DFT results

HfTaV in Imma, No. 74 by HISS+SOC -> theoretical band gap 0.0 eV
Mn5Fe3N2 in I4/mmm, No. 139 by HSE06 hybrid DFT -> theoretical band gap 0.0 eV
zinc-blende InSb, +1% uniaxial strain along [110] by HISS -> theoretical band gap 0.7 eV; vs measured: unstrained InSb (sphalerite, F-43m): band gap 0.18 eV (at Γ)
Sb4O7 in P-1 by HSE06 hybrid DFT -> theoretical band gap 3.8 eV
SnSi6C in P-42m, No. 111, -1.2% biaxial strain in the (001) plane by HSEsol (remark: doubtful: so small a gap may close between the k-points) -> theoretical band gap 0.1 eV
In2GaAl3Sb6 in P-4m2, No. 115 by HSE06 hybrid DFT -> theoretical band gap 1.2 eV
In3GaAl2P6 in P-4m2, No. 115 by HSE06 hybrid DFT -> theoretical band gap 2.3 eV
SnGe in P6_3mc, No. 186, -1% uniaxial strain along [0001] by DFT-LDA -> theoretical band gap 0.0 eV
GeSbSe3 in R-3, No. 148, -0.5% uniaxial strain along [1-100] by sX-LDA -> theoretical band gap 0.4 eV
RhPdAs in F-43m by HSE06 hybrid DFT -> theoretical band gap 0.0 eV
ZnInAlS4 in I-4, No. 82 by DFT-LDA -> theoretical band gap 2.1 eV
In6PSb5 in C222, No. 21, at 1 GPa by HSE06 hybrid DFT -> theoretical band gap 0.5 eV